Calculated properties

Crystal  Symmetry  Functional  Remark  ΔE$_{mix}$ vs. Pm$\bar{3}$m CsCaBr$_{3}$ and Pm$\bar{3}$m CsCaCl$_{3}$ [meV per atom]
Ca$_{2}$Cs$_{2}$Br$_{5}$Cl  I4/mmm, No. 139  DFT-r2SCAN  doubtful: it includes the strain energy of another functional's geometry  1.805